| crystal | symmetry | system | method | remark | result |
|---|---|---|---|---|---|
| Al5IrTi | P4/mmm, No. 123 | - | PBEsol | - | density of states within about 0.4 eV of the Fermi level 0.443 states/eV per atom |
| AsSc2Se | P6_3/mmc, No. 194 | - | r2SCAN | - | density of states within about 0.4 eV of the Fermi level 0.423 states/eV per atom |
| B3ReU | P6_3/mmc, No. 194 | - | LDA+SOC | - | density of states within about 0.4 eV of the Fermi level 0.677 states/eV per atom |
| Mg4As3 | I-43d | - | HSE03 | - | density of states within about 0.4 eV of the Fermi level 0.473 states/eV per atom |
| Pt6RhRu | P4/mmm, No. 123 | - | r2SCAN | - | density of states within about 0.4 eV of the Fermi level 1.428 states/eV per atom |
| Ba2O6YZr | C2/m, No. 12 | neutral vacancy on the oxygen sublattice (V_O) (4-fold site), 30 atoms/cell | r²SCAN+D3(BJ) | - | density of states within about 0.4 eV of the Fermi level 0.639 states/eV per atom |
| Al4CaPt | P2_1/m, No. 11 | - | r²SCAN+SOC | - | density of states within about 0.4 eV of the Fermi level 0.296 states/eV per atom |
| Nb2O6Sc | P2_1/c, No. 14 | - | MS-PBEl | - | density of states within about 0.4 eV of the Fermi level 0.383 states/eV per atom |
| La2Mo2O7 | I4_1/amd, No. 141 | - | HSE06 | doubtful: the run may have ended in a false, metastable or unconverged electronic or spin state | density of states within about 0.4 eV of the Fermi level 0.129 states/eV per atom |
| A15 IrMo3 | - | substitutional cadmium impurity at the molybdenum site (Cd_Mo), 1/24 substitution | HSE06 | - | density of states within about 0.4 eV of the Fermi level 0.678 states/eV per atom |
| WMo | R3 | - | PBEsol | - | density of states within about 0.4 eV of the Fermi level 0.549 states/eV per atom |
| ZrNi5As | P4/mmm | neutral Ni-on-Zr antisite, 28-atom cell | HSE12 | - | density of states within about 0.4 eV of the Fermi level 0.239 states/eV per atom; spin polarisation near the Fermi level 15.83 %; net spin moment of the cell 3.73 μB; largest spin moment on one atom 1.533 μB |
| AlCu4Pt3 | R3m, No. 160 | - | rMS-RPBEl | - | density of states within about 0.4 eV of the Fermi level 0.556 states/eV per atom |
| NiRuSc2 | Fm-3m, No. 225 | substitutional lutetium impurity at the scandium site (Lu_Sc), 1/16 substitution | TM | - | density of states within about 0.4 eV of the Fermi level 0.452 states/eV per atom |
| Re4TaW2 | I4mm, No. 107 | - | OFR2 | - | density of states within about 0.4 eV of the Fermi level 0.780 states/eV per atom |
| AuLaSi | P6_3/mmc, No. 194 | neutral vacancy on the silicon sublattice (V_Si), 24 atoms/cell | HSE03 | - | density of states within about 0.4 eV of the Fermi level 0.513 states/eV per atom |